Calculated properties

r²SCAN run on YNiZnGa2 [I-4m2, no. 119] finished: ħω_p = 5.44 eV, rms electron group velocity at EF = 5.78 ×10⁵ m/s, ρ0λ product = 10.5 ×10⁻¹⁶ Ω m², ħω_p,min = 5.31 eV, maximum Drude plasma frequency = 5.70 eV, resistivity × MFP along the best axis = 9.94 ×10⁻¹⁶ Ω m²
r²SCAN run on Hf3Zr3MnSb2 [P-62m, no. 189] finished: ħω_p = 2.08 eV, rms electron group velocity at EF = 2.90 ×10⁵ m/s, ρ0λ product = 34.9 ×10⁻¹⁶ Ω m², ħω_p,min = 0.95 eV, maximum Drude plasma frequency = 3.34 eV, resistivity × MFP along the best axis = 13.7 ×10⁻¹⁶ Ω m²
r²SCAN run on Ba7Ru4O15Br2 [R-3m, no. 166] finished: ħω_p = 1.18 eV, rms electron group velocity at EF = 3.55 ×10⁵ m/s, ρ0λ product = 126 ×10⁻¹⁶ Ω m², ħω_p,min = 0.00 eV, maximum Drude plasma frequency = 1.44 eV, resistivity × MFP along the best axis = 84.3 ×10⁻¹⁶ Ω m²
r²SCAN run on CaIrAlSi2 [I-4m2, no. 119] finished: ħω_p = 4.11 eV, rms electron group velocity at EF = 6.62 ×10⁵ m/s, ρ0λ product = 20.0 ×10⁻¹⁶ Ω m², ħω_p,min = 3.18 eV, maximum Drude plasma frequency = 4.50 eV, resistivity × MFP along the best axis = 16.9 ×10⁻¹⁶ Ω m²
r²SCAN run on Ni3Ir2 [R-3m, no. 166] finished: ħω_p = 6.36 eV, rms electron group velocity at EF = 4.36 ×10⁵ m/s, ρ0λ product = 6.35 ×10⁻¹⁶ Ω m², ħω_p,min = 4.95 eV, maximum Drude plasma frequency = 6.95 eV, resistivity × MFP along the best axis = 5.45 ×10⁻¹⁶ Ω m²
r²SCAN run on Sr2Pd6AuGe [C2/m] finished: ħω_p = 3.67 eV, rms electron group velocity at EF = 5.60 ×10⁵ m/s, ρ0λ product = 21.2 ×10⁻¹⁶ Ω m², ħω_p,min = 3.17 eV, maximum Drude plasma frequency = 4.25 eV, resistivity × MFP along the best axis = 16.0 ×10⁻¹⁶ Ω m²
r²SCAN run on YbFeRhGe2 [I-4m2] finished: ħω_p = 2.01 eV, rms electron group velocity at EF = 2.23 ×10⁵ m/s, ρ0λ product = 29.0 ×10⁻¹⁶ Ω m², ħω_p,min = 1.91 eV, maximum Drude plasma frequency = 2.06 eV, resistivity × MFP along the best axis = 26.7 ×10⁻¹⁶ Ω m²
r²SCAN run on Sc6AsP3S2 [C2/m, no. 12] finished: ħω_p = 4.27 eV, rms electron group velocity at EF = 6.88 ×10⁵ m/s, ρ0λ product = 19.1 ×10⁻¹⁶ Ω m², ħω_p,min = 4.09 eV, maximum Drude plasma frequency = 4.37 eV, resistivity × MFP along the best axis = 18.1 ×10⁻¹⁶ Ω m²